First-principles data

| Formula | Space group | Functional | Maximum PM-phase persistent d-shell moment [Bohr magnetons] | Maximum equal-time d-shell moment [Bohr magnetons] | Effective mass enhancement |
|---|---|---|---|---|---|
| FeGaGe | No. 70 | PBEsol+DMFT | 0.904 | 1.885 | 2.557 |